{"formula": "step in which adsorbed CHCHCO and adsorbed O react to give adsorbed CCHCO and adsorbed OH on Ru(0001)", "xc": "RPBE//rev-vdW-DF2", "remark": "not checked against measurements", "surface reaction energy ΔE, each adsorbate in its own cell [eV]": 0.50}
{"formula": "*CH3C(CH)OH → *CH3C(CH)O + *H over Ir(111)", "xc": "r2SCAN+rVV10//rev-vdW-DF2", "remark": "not checked against measurements", "surface reaction energy ΔE, each adsorbate in its own cell [eV]": -0.52}
{"formula": "clean molybdenum (110) surface", "case": "reaction SiMe3(NMe2) → SiC4H12N* + CH3* (SiMe3(NMe2) = (dimethylamino)trimethylsilane), surface cell area 1.12 nm²", "xc": "RPBE//r2SCAN+rVV10", "remark": "not checked against measurements", "E(adsorbed products) − E(separated reactants), with the surface annealed [eV]": -0.04}
{"formula": "AlH(CH3)2Cl* + Rh(CO)2* -> Rh(CH3)(CO)2* + AlH(CH3)Cl* on Al/Rh-terminated RhAl (110)", "xc": "RPBE//rev-vdW-DF2", "remark": "this method puts whole depositions too far uphill; a bond is so stretched that an adsorbate may be little more than its pieces", "surface reaction energy ΔE, each adsorbate in its own cell [eV]": 0.09}
{"formula": "amorphous WO3 with 4.1 × 10¹⁴ OH/cm² (model of W native oxide)", "case": "reaction O-H* + HfI4 → O-HfI3* + HI, surface cell area 1.46 nm²", "xc": "HSE06-D3(BJ)//r2SCAN+rVV10", "remark": "not checked against measurements; one patch of a glass that a learned potential made", "reaction energy with the products still adsorbed, referenced to the separated reactants [eV]": -1.61, "reaction energy from the separated reactants to the separated products [eV]": -1.10, "desorption energy of the gaseous by-product [eV]": 0.51}
{"formula": "the reaction CH3CH2CH2C* → CH3CH2CHC* + H* on Si-terminated C54-TiSi2(111)", "xc": "r2SCAN+rVV10//rev-vdW-DF2", "remark": "not checked against measurements", "surface reaction energy ΔE, each adsorbate in its own cell [eV]": 0.11}
{"formula": "elementary step *Al(CH3CH(CH2)CH3)2 → *Al(CH3CH(CH2)CH3) + *CH3CH(CH2)CH3 over the Al–Co-terminated CoAl (110) facet", "xc": "rev-vdW-DF2", "remark": "this method puts whole depositions too far uphill", "surface reaction energy ΔE, each adsorbate in its own cell [eV]": -0.32}
{"formula": "hydroxylated monoclinic HfO2(-111) surface with terminal and bridging OH densities of 2.3 and 2.3 nm⁻², respectively", "case": "reaction O-H* + O-Hf(NEt2)3* → (O)2Hf(NEt2)2* + HNEt2 (later ligand exchange; following O-H* + Hf(NEt2)4 → O-Hf(NEt2)3* + HNEt2; the grafted Hf is bonded to two O of the surface), 1.31 nm² supercell", "xc": "rev-vdW-DF2//r2SCAN+rVV10", "remark": "not checked against measurements", "overall reaction energy, products separated [eV]": 0.96, "best-site reaction energy, products separated [eV]": 0.35, "surface reaction energy excluding product desorption [eV]": 0.15, "desorption energy of the gaseous product [eV]": 0.82}
{"formula": "otherwise H-terminated Si(001)-(2×1)", "case": "reaction F* + H* → HF(g) (recombinative desorption) at the two atoms of one dimer (Ge-F and Ge-H), 2.36 nm² supercell", "xc": "RPBE//r2SCAN+rVV10", "remark": "not checked against measurements", "overall reaction energy, products separated [eV]": 1.32, "surface reaction energy excluding product desorption [eV]": 1.25, "desorption energy of the gaseous product [eV]": 0.07}
{"formula": "reaction AlCpI* → AlI* + (Cp)* on Al-terminated γ-TiAl(110)", "xc": "RPBE//rev-vdW-DF2", "remark": "this method puts whole depositions too far uphill", "surface reaction energy ΔE, each adsorbate in its own cell [eV]": 0.08}
{"formula": "*CH2CCCHCHCH → *CH2CCCHCHC + *H over Rh(211)", "xc": "rev-vdW-DF2", "remark": "not checked against measurements", "surface reaction energy ΔE, each adsorbate in its own cell [eV]": -0.32}
{"formula": "elementary step SiH2CH2CHCH2* → CH2CHCH2* + SiH2* on NiSi(111) with mixed Ni/Si termination", "xc": "RPBE//rev-vdW-DF2", "remark": "not checked against measurements", "surface reaction energy ΔE, each adsorbate in its own cell [eV]": -0.52}
{"formula": "amorphous SiO2 with 4.1 OH/nm²", "case": "reaction [C6H4N3]* + MoO2Cl2 → Cl* + [C6H4N3]MoO2Cl at a full inhibitor layer of benzotriazole (bound by benzotriazole + OH* → C6H4N3* + H2O; 2.1 per nm²), surface cell area 1.45 nm²", "xc": "ωB97M-V//r2SCAN+rVV10", "remark": "not checked against measurements; one patch of a glass that a learned potential made; the slab has a lower form", "reaction energy with the products still adsorbed, referenced to the separated reactants [eV]": -0.32, "reaction energy from the separated reactants to the separated products [eV]": 0.59}
{"formula": "vitreous Al2O3", "case": "reaction Al-O + HF → Al-F + H-O of one molecule with one Al-O bond, breaking one 1.88 Å bond, chosen for its low saddle-point energy, between an attacked Al with 5 O ligands and a leaving O linking 3 Al at 94° and 131° to the bond", "xc": "rev-vdW-DF2 on r2SCAN+rVV10 geometries", "remark": "the same calculation in r2SCAN+rVV10 missed its lab check on reaction energies; a learned potential made the glass; other bonds change too; the search is unsure in glasses with a metal", "reaction energy relative to the gas-phase molecule and the pristine glass (negative = exothermic) [eV]": -0.75}
{"formula": "scission of chemisorbed Ti(CH3NCH2) into adsorbed Ti and adsorbed CH3NCH2 on N/Ti-terminated TiN(100)", "xc": "RPBE//rev-vdW-DF2", "remark": "this method puts whole depositions too far uphill", "surface reaction energy ΔE, each adsorbate in its own cell [eV]": 1.60}
{"formula": "*CH3CH(CH3)OH → *CH3C(CH3)OH + *H over Cu(111)", "xc": "rev-vdW-DF2", "remark": "not checked against measurements", "surface reaction energy ΔE, each adsorbate in its own cell [eV]": 0.96}